Simulation summary

B1 Hf1 N1 Nb1 [R3m]; DFT-PBEsol; average volume per atom: 11.8 Å³ per atom
ordered Bi2AsSe0.5S1.5 [Cm]; DFT (r2SCAN); average volume per atom: 27.1 Å³ per atom
ordered CdS0.5Se0.25Te0.25 [I-42m]; PET-MAD-S 1.6 (machine-learned potential); average volume per atom: 28.5 Å³ per atom
As4 Be1 Cd1 Ge2 [I-4], -2% uniaxial strain along [001]; DFT (r2SCAN); average volume per atom: 22.3 Å³ per atom
Al1 Ba1 Ga1 Te4 [P-42m]; MACE-MPA-0 (machine-learned potential); average volume per atom: 37.0 Å³ per atom
C3 Ca3 Se1 [Cmmm], +1.5% uniaxial strain along [010]; PBEsol+D4; average volume per atom: 20.5 Å³ per atom
Mg1 Pt2 Si2 Sr1 [P-3m1]; hybrid DFT (HSE06); average volume per atom: 19.2 Å³ per atom
Ba2 Ir1 O4 [I4/mmm], -1.5% uniaxial strain along [110]; TM; average volume per atom: 15.3 Å³ per atom